Computed values

Calculations on the recoil ejection of SiO2(OH)2 from the surface of 2×1 reconstructed Si0.5Ge0.5(100) surface, each dimer atom bearing one H, with O added at a density of 13.1 per square nanometre (kick along the outward normal to the group SiO2(OH)2 as a whole with ligands that it shared with its neighbours, which has 1 O-Ge and 1 O-Si bonds to the surface and whose Si lies 1.80 Å below the highest atom, 1.22 nm² cell at 0 K) with r2SCAN (remark: Bader's method divides the host's own bonds unreliably) yield a Bader charge of the kicked Si (before the kick) of 3.22 e, a mean Bader charge of the Ge bonded to it (before the kick) of 0.89 e and a mean Bader charge of the Si bonded to it (before the kick) of 2.58 e.
With r2SCAN, we obtain for the recoil ejection of SiHBr2 from the surface of silicon (100) (clean p(2×2) asymmetric-dimer starting surface, HBr uptake 6.8 nm⁻²) (whole SiHBr2 group kicked along the outward surface normal, 1 Si–Si bond to the surface, group's Si atom 1.29 Å below the topmost atom, 1.18 nm² cell, 0 K) (remark: Bader's method divides the host's own bonds unreliably) a Bader charge of the kicked Si (before the kick) of 1.83 e and a mean Bader charge of the Si bonded to it (before the kick) of 0.56 e.